Computed values

| Formula | Space group | Theory | Result |
|---|---|---|---|
| Rb₂SnTe₂Se | No. 2 | r2SCAN+rVV10 | electron effective mass 1.50 m_e |
| CaFeNb₂N₄ | No. 63 | r²SCAN | maximum integrated spin magnetization within an atomic sphere 2.22 Bohr magnetons |